compound; symmetry; method; remark; result
Mg2Mn3ScS8; C2/m; r²SCAN; has imaginary modes; most imaginary phonon frequency -75 cm-1
monoclinic Nb2SnMg2O8; C2/c; r²SCAN; has imaginary modes; "most imaginary phonon frequency -62 cm-1; largest phonon frequency in the Brillouin zone 820 cm-1; highest Γ-point LO phonon wavenumber 820 cm-1"
GaGeF5; Immm; r²SCAN; has imaginary modes; "most imaginary phonon frequency -168 cm-1; largest phonon frequency in the Brillouin zone 616 cm-1; highest Γ-point LO phonon wavenumber 616 cm-1"
rhombohedral CuAg7F12; R-3; r²SCAN; has imaginary modes; most imaginary phonon frequency -22 cm-1
monoclinic MgCa2TeO6; C2/m; r²SCAN; has imaginary modes; "most imaginary phonon frequency -123 cm-1; largest phonon frequency in the Brillouin zone 794 cm-1; highest Γ-point LO phonon wavenumber 794 cm-1"
C6H6Cl2FeN2S2; C2/c; r2SCAN+rVV10; has imaginary modes; "most imaginary phonon frequency -154 cm-1; largest phonon frequency in the Brillouin zone 3240 cm-1"
BaInO3; Pm-3m; r²SCAN; has imaginary modes; most imaginary phonon frequency -28 cm-1
orthorhombic La3AsO6; Cmc21; r²SCAN; has imaginary modes; "most imaginary phonon frequency -61 cm-1; largest phonon frequency in the Brillouin zone 701 cm-1; highest Γ-point LO phonon wavenumber 699 cm-1"